[r²SCAN on r²SCAN+rVV10 geometries] pristine Ru(0001), surface Ru atom (bonded to H and 9 Ru; level with the adsorbate-free surface's top heavy atom; one of 2 alike) beside reacted (benzene)(1,3-cyclohexadiene)ruthenium (split into C12H13Ru (on Ru) and H (on Ru)), coverage 0.99 per nm² (remark: other products may be lower): ground-state Bader charge of Ru = 0.01 e, net Bader charge of the core-ionized ruthenium atom, core-hole charge included = -0.28 e